Simulation summary

harmonic phonons in HSE06 (as a correction to r2SCAN's) run on cuprous oxide (Cmce), element: Cu finished: root-mean-square displacement of Cu along one axis at 0 K by HSE06 = 0.05 Å, root-mean-square displacement of Cu along one axis at 298 K by HSE06 = 0.124 Å